1. the gas-phase dissociative ionization e⁻ + SiH(vinyl) → Si(vinyl)⁺ + H + 2 e⁻: PBE0-D3(BJ)//ωB97X-D3(BJ) (remark: not checked against measurements) 0 K thermochemical threshold energy 9.90 eV
2. gas-phase dissociative ionization e⁻ + Si(NH2)(NMe2)3 → Si(NH2)(NMe2)2 + NMe2⁺ + 2 e⁻: r2SCAN-D4//ωB97X-D3(BJ) (remark: not checked against measurements; a ground state's spin is unsure; the ion is taken intact, though it has a lower isomer) 0 K thermochemical threshold energy 12.44 eV
3. gas-phase ion-pair formation e⁻ + MgH(NMe2) → MgH⁺ + NMe2⁻ + e⁻: PBE0-D3(BJ)//ωB97X-D3(BJ) (remark: not checked against measurements) 0 K thermochemical threshold energy 9.37 eV
4. gas-phase dissociative electron attachment e⁻ + InMe2(CH2Ph) → InMe(CH2Ph) + CH3⁻: B2GP-PLYP-D3(BJ)//ωB97X-D3(BJ) (remark: not checked against measurements) 0 K thermochemical threshold energy 2.62 eV